{"formula": "CaSi₆N₈", "sg": "Imm2", "xc": "HSE06@PBE", "calculated E_g [eV]": 4.48}